{"compound": "4H-carborundum", "system": "substitutional nickel on the silicon site, 4H polytype, charge -2, spin 1, on the hexagonal site of Si, about C3v symmetry, nucleus: Si with 4 C at 1.83 to 1.91 Å, 3.06 Å from the atom with the most spin, mean of 6 alike", "method": "PBEsol on HSE06 geometries", "remark": "the isotropic part lacks core polarization", "isotropic ²⁹Si hyperfine parameter A_iso [MHz]": -2.13, "anisotropic ²⁹Si hyperfine constant b (A∥ = a + 2b) [MHz]": 0.41}
{"compound": "α-quartz silicon(IV) oxide", "system": "fluorine in an interstitial position neighboring substitutional nitrogen on the oxygen site, charge +1, spin 1/2, about C1 symmetry, nucleus: Si with 3 O at 1.58 to 1.59 Å and 1 N at 1.85 Å, 1.85 Å from the atom with the most spin", "method": "HSE06 hybrid DFT", "remark": "the isotropic part lacks core polarization", "isotropic ²⁹Si hyperfine parameter A_iso [MHz]": 23.1, "anisotropic ²⁹Si hyperfine constant b (A∥ = a + 2b) [MHz]": 0.22}
{"compound": "diamond cubic elemental silicon", "space_group": "Fd-3m", "system": "substitutional manganese dopant, charge 0, spin 3/2, about C3v symmetry, nucleus: Si with 3 Si at 2.33 to 2.34 Å and 1 Mn at 2.42 Å, 2.42 Å from the atom with the most spin", "method": "HSE06 hybrid DFT", "remark": "may be spin-contaminated; the isotropic part lacks core polarization", "isotropic ²⁹Si hyperfine parameter A_iso [MHz]": 18.1, "anisotropic ²⁹Si hyperfine constant b (A∥ = a + 2b) [MHz]": -0.73}
{"compound": "beta-trisilicon tetranitride", "system": "substitutional aluminum on the silicon site, charge 0, spin 1/2, about Cs symmetry, nucleus: Si with 4 N at 1.72 to 1.74 Å, 4.31 Å from the atom with the most spin, mean of 2 alike", "method": "HSE06 hybrid DFT", "remark": "the isotropic part lacks core polarization", "isotropic ²⁹Si hyperfine parameter A_iso [MHz]": 1.27, "anisotropic ²⁹Si hyperfine constant b (A∥ = a + 2b) [MHz]": -0.15}
{"compound": "zinc-blende Si0.5Ge0.5", "system": "silicon–germanium divacancy, an ordered alloy, charge -1, spin 1/2, about C1 symmetry, nucleus: Si with 4 Ge at 2.39 to 2.42 Å, 2.39 Å from the atom with the most spin", "method": "HSE06 hybrid DFT", "remark": "the ground state is unsure; sensitive to the k-mesh; the isotropic part lacks core polarization", "isotropic ²⁹Si hyperfine parameter A_iso [MHz]": -18.0, "anisotropic ²⁹Si hyperfine constant b (A∥ = a + 2b) [MHz]": -4.83}
{"compound": "sinoite (disilicon dinitride oxide)", "system": "vacancy on the silicon sublattice, charge -1, spin 1/2, about C1 symmetry, nucleus: Si with 1 O at 1.63 Å and 3 N at 1.72 to 1.73 Å, 3.7 Å from the atom with the most spin", "method": "DD-PBE0 on HSE06 geometries", "remark": "this charge is never the stable one; the isotropic part lacks core polarization", "isotropic ²⁹Si hyperfine parameter A_iso [MHz]": 1.55, "anisotropic ²⁹Si hyperfine constant b (A∥ = a + 2b) [MHz]": 0.23}